DFT results

SiO2 on Si(110), Si atom (bonded to 3 O at 1.60 to 1.65 Å and 1 Si at 2.31 Å; 1.3 Å from the defect's centre; 2.1 Å into the amorphous SiO2 from the interface) at an O vacancy (charge 0; 2.5 Å into the amorphous SiO2 from the interface) in a stack by PBEsol ΔSCF on HSE06 geometries (remark: atoms' shifts narrowly missed their lab check; one small model of the interface; the frozen core made Si's shifts 12% too large in test molecules; includes this model's interface dipole) → Si 2p binding energy shift with respect to the average in the interior of defect-free silicon 2.33 eV, Si 2p binding energy shift due to initial-state effects, relative to the line averaged over the silicon interior before the defect is introduced 0.72 eV, screening contribution to the Si 2p binding-energy shift with respect to the average inside the silicon without the defect 1.61 eV